DFT results

| Compound | Space group | System | Theory | Remark | Result |
|---|---|---|---|---|---|
| ordered In0.25Ga0.75P0.75As0.25 | #8 | Si-for-P substitution (site 2 of 4), 1 in 12 | LDA | - | computed largest spacing between adjacent energy levels near the Fermi level 0.613 eV; computed E_LUMO − E_HOMO 0.000 eV |
| scheelite-type RbO4I | - | (001)-oriented surface, 9.7 Å film | r2SCAN | - | conduction band minimum below the vacuum level 4.65 eV |
| rock-salt scandium(III) nitride | - | - | PBEsol | - | electronic DOS in a window of about ±0.4 eV centered on the Fermi energy 0.040 states/eV per atom |
| YSiTe3 | #162 | - | r²SCAN+D3(BJ) | - | average volume per atom 33.2 Å^3/atom |
| RbCdSbBr2Cl4 | #5 | - | optPBE-vdW | - | alloy formation enthalpy from the P312 parent compounds RbCdSbCl6 and RbCdSbBr6 -1.420 meV/atom |
| ordered K0.25Na0.75NbO3 | #229 | - | PBEsol | - | highest zone-center phonon frequency of the computed cell 889.0 cm^-1 |
| Nb5Ga3 | - | film, in (101) orientation,, about 11 Å thick | HISS | - | work function φ 4.12 eV |
| Cs2NaTlF6 | #225 | Si-for-Tl substitution, 1 in 4 | TASK | - | highest spin moment of any atom 0.168 μ_B |
| Y6GeTe3Se2 | #12 | (010)-oriented surface, 6.2 Å film | HSE12s | - | work function φ 2.69 eV |
| HfTaS2Se2 | P3m1 | P substituting for S (next to 3 Hf), 1 in 8 | rVV10 | - | substitutional energy 2.14 eV |
| Ga16Al8As4BiSb19 | #156 | - | r2SCAN | - | lattice constant a 8.614 Å; c-axis length 21.05 Å |
| Hf2TiS4Se2 | - | two-dimensional crystal | optPBE-vdW | - | conduction band minimum below the vacuum level 5.62 eV |
| ordered AlP0.75As0.25 | #156 | (11-20)-oriented surface, 7.8 Å film | PBEsol | - | E_surf 0.83 J m-2 |
| V2MoFe | #123 | Cu-for-Fe substitution, 1 in 8 | r2SCAN | doubtful: the reference from which the result counts may be unsound | substitutional energy 0.36 eV |
| Ga3Al4P2As5 | #119 | Si-for-Al substitution (next to 2 As and 2 P), 1 in 8 | r2SCAN | - | substitutional energy 2.14 eV |
| KYSiS4 | P21 | Bi substituting for Si, 1 in 4 | r2SCAN | - | total magnetization of the cell 1 μ_B; highest spin moment of any atom 0.308 μ_B |